Simulation summary

At the LAK ΔSCF on r²SCAN geometries level, an O atom (neighbours Ga at 1.82 Å (which has 4 O), Ga at 1.85 Å (4 O), Ga at 2.01 Å (4 O); 2.6 Å from the defect) at interstitial H (charge -1; as H on metal; nearest metals Ga at 1.6 Å, In at 2.7 Å, Ga at 2.7 Å, Ga at 2.9 Å and Zn at 2.9 Å) in InGaZnO4 (amorphous, low density, 5.24 g/cm³) (remark: not checked against measurements; a learned potential made the glass; usually not the lowest form at this charge; without the cell's charged background, about 0.2 eV higher per unit of positive charge) shows a core-level O 1s binding-energy shift (relative to its element's mean in the defect-free film) of 0.32 eV.